Computed values

Task: estimate the r2SCAN+SOC result for a neutral missing Pt atom (V(Pt)) (4-fold site) in LaPt4Zn2Al (R-3m) (32-atom supercell).
Answer: density of states within about 0.4 eV of the Fermi energy 0.397 states/eV per atom

Task: estimate the vdW-DF-cx result for the (100) face of D022 niobium trialuminide (3.8-Å-thick slab).
Answer: density of states within about 0.2 eV of the Fermi energy 0.933 states/eV per atom

Task: estimate the HSE12s result for a sheet of SiSbTe3 (R-3) (4 layers).
Answer: electron affinity 3.99 eV

Q: What does LDA give for substitutional Ga on the Au site (Ga(Au)) in Hf4AuGeN2 (P-6m2) (1 of 4 replaced) (remark: doubtful: it includes the strain energy of another functional's geometry)?
A: The substitutional energy is -0.01 eV.